First-principles data

Eu₂SrPBi [P4/mmm], in the unit cell of Ba₂SrPBi / WC / net magnetization: 2.79 μ_B/atom
rhombohedral BiFeO3 [R3c], +1.5% biaxial strain in the (0001) plane / PBE / net magnetization: 0.00 μ_B/atom; vs experimental value: BiFeO3 (perovskite): saturation moment per atom = 0.01 μB (in a saturating field, 5 K, weak ferromagnetism of canted antiferromagnet, epitaxial film, SQUID magnetometry)
Rb₂CoGe₂O₆ [C222₁] / r2SCAN / net magnetization: 0.27 μ_B/atom
ReMnPt₄Ga₂ [R-3m] / r2SCAN / net magnetization: 0.80 μ_B/atom